Computed values

Within r2SCAN on r2SCAN+rVV10 geometries, a C atom (bonded to 3 H and Al; one of 2 alike) of intact adsorbed AlMe2(OiPr) on pristine (001) facet of m-HfO₂ (coverage 0.95 per nm²) (remark: the surface is metastable, as it has a lower form; at best metastable, as a reacted form is lower; a bond of the surface opens) is found to have a Bader charge of C (ground state) of -0.69 e, a Bader charge of C (with the core hole, counting its charge) of -1.38 e, an adsorbate's gain of Bader electrons with the core hole (which overstates the charge transfer) of 0.12 and a range of the initial-state C 1s shifts over the like atoms (highest less lowest) of 0.20 eV.

A C atom (bonded to O and Mo, and to O of the surface) of intact adsorbed Mo(CO)6 on hydroxylated wz-ZnO(0001) (5.6 μ-OH nm⁻²) (coverage 0.92 per nm²) was studied in r2SCAN on r2SCAN+rVV10 geometries (remark: the slab has an unscreened polarization field; a bond of the surface opens), where its Bader charge of C (ground state) equals 1.28 e.

Within r2SCAN on r2SCAN+rVV10 geometries, a C atom (in C5H14OSbSiTe; bonded to 3 H and C) of the adsorbed product of the step O-Sb(OEt)2* + Te(SiMe3)2 → O-Sb(OEt)(Te(SiMe3))* + SiMe3(OEt) (earlier: Sb(OEt)3 binds at O-H and loses OEt as EtOH) on silanol-terminated SiO₂ (α-cristobalite, (101) face) with 4.9 single ≡Si–OH sites per nm² (coverage 0.61 per nm²) (remark: the product may have lower forms; less sure, as electrons probably drifted into a level that the hole pulls down) is found to have a Bader charge of C (with the core hole, counting its charge) of -1.10 e and an adsorbate's gain of Bader electrons with the core hole (which overstates the charge transfer) of 0.06.

Within r2SCAN on r2SCAN+rVV10 geometries, a C atom (in C11H24N3Zr; bonded to H, 2 C and Zr; one of 5 alike) of reacted ZrCp(NMe2)3 (turned into C11H24N3Zr (with H from the slab, on O)) on anatase TiO₂(001) hydroxylated to 4.7 terminal OH groups/nm² (coverage 0.78 per nm²) (remark: the real surface's full reconstruction is left out; other products may be lower) is found to have a Bader charge of C (ground state) of -0.10 e, a Bader charge of C (with the core hole, counting its charge) of -1.27 e, an adsorbate's gain of Bader electrons with the core hole (which overstates the charge transfer) of 0.08 and a range of the initial-state C 1s shifts over the like atoms (highest less lowest) of 0.15 eV.

Within r2SCAN on r2SCAN+rVV10 geometries, a C atom (in C6H14NSi; bonded to 2 H and C, and to Si of the surface; C-C 1.58 Å, C-surface Si 1.88 Å) of reacted SiH3(NiPr2) (split into C6H14NSi (on N and Si), H (on Si) and 2 × H (on N)) on bare β-Si₃N₄ (0001) surface (coverage 0.67 per nm²) (remark: the surface is metastable, as it has a lower form; other products may be lower) is found to have a Bader charge of C (ground state) of -0.69 e, a Bader charge of C (with the core hole, counting its charge) of -1.36 e and an adsorbate's gain of Bader electrons with the core hole (which overstates the charge transfer) of 0.25.

A C atom (in C5H12CuNO; bonded to 3 H and N; one of 2 alike) of the adsorbed product of the step Si-H* + Cu(dmap)2 → Si-Cu(dmap)* + Hdmap (dmap = 1-dimethylamino-2-propoxo) on (2×1)-reconstructed Si(100) surface with each dimer atom capped by one H (coverage 0.85 per nm²) was studied in r2SCAN on r2SCAN+rVV10 geometries (remark: the product may have lower forms), where its Bader charge of C (ground state) equals 0.30 e, its Bader charge of C (with the core hole, counting its charge) equals -0.79 e, its adsorbate's gain of Bader electrons with the core hole (which overstates the charge transfer) equals 0.23 and its range of the initial-state C 1s shifts over the like atoms (highest less lowest) equals 0.10 eV.

Within r2SCAN on r2SCAN+rVV10 geometries, a C atom (bonded to O and Co, and to O of the surface) of intact adsorbed CoCp(CO)2 on pristine (-111) facet of m-ZrO₂ (coverage 0.75 per nm²) (remark: less sure, as electrons probably drifted into a level that the hole pulls down) is found to have a Bader charge of C (with the core hole, counting its charge) of 0.36 e and an adsorbate's gain of Bader electrons with the core hole (which overstates the charge transfer) of 0.71.

Within r2SCAN on r2SCAN+rVV10 geometries, a C atom (in CO; bonded to O, and to Al of the surface; one of 2 alike) of the adsorbed product of the step W(CO)5* → W(CO)4* + CO* (earlier: W(CO)6 dissociates at its bond to CO) on bare Al(111) (coverage 0.91 per nm²) (remark: the product may have lower forms) is found to have a Bader charge of C (ground state) of 0.65 e, a Bader charge of C (with the core hole, counting its charge) of -0.03 e, an adsorbate's gain of Bader electrons with the core hole (which overstates the charge transfer) of 1.09 and a range of the initial-state C 1s shifts over the like atoms (highest less lowest) of 0.07 eV.